Compound & Symmetry & Method & Remark & ΔH$_{f}$ [eV per atom] & experiment \\
\hline
Ni$_{2}$AuPb & Fm$\bar{3}$m & MACE-MPA-0 (machine-learned potential) & - & 0.14 & - \\
WCrO$_{6}$ & P4/mmm & PBE & doubtful: it includes the strain energy of another functional's geometry & -1.66 & - \\
In2Ga2AsSb3 & R3m & LAK & doubtful: it includes the strain energy of another functional's geometry & -0.32 & - \\
rock-salt ZrC & Fm-3m & LDA & - & -0.96 & formation enthalpy -45 kcal/mol (NaCl type) \\
hexagonal Mn$_{3}$Ga & P6$_{3}$/mmc & PBEsol & not the ground state; doubtful: it includes the strain energy of another functional's geometry & 0.02 & - \\
B$_{3}$ScAl$_{2}$N$_{6}$ & P31m & LAK & - & -0.95 & - \\
KCo$_{2}$SnF$_{9}$ & C2/c & PBE+U & - & -2.44 & - \\
MoNbCN & P3m1 & PBEsol & - & -0.71 & - \\
Sr$_{2}$HfGeO$_{6}$ & Fm$\bar{3}$m & PBE & - & -2.78 & - \\
Ru3Ni2 & P-3m1 & LDA & doubtful: it includes the strain energy of another functional's geometry & 0.66 & - \\
Sn$_{4}$PtSe$_{10}$ & P$\bar{3}$m1 & rev-vdW-DF2 & - & -0.35 & - \\
Ba$_{2}$TiSiO$_{6}$ & Fm$\bar{3}$m & r2SCAN & - & -3.12 & - \\
Fe$_{3}$Zn$_{4}$ & C2/m & MACE-MPA-0 (machine-learned potential) & doubtful: it relaxed to a cell whose proportions differ from the given one's by over 8% & 0.06 & - \\
VCr$_{2}$Ta$_{3}$C$_{6}$ & P3 & PBE & - & 0.05 & - \\
NbW$_{3}$Si$_{8}$ & Cmmm & MACE-MPA-0 (machine-learned potential) & - & -0.40 & - \\
ordered InP$_{0.25}$As$_{0.5}$Sb$_{0.25}$ & Pmm2 & PBE+D4 & doubtful: it includes the strain energy of another functional's geometry & -0.11 & - \\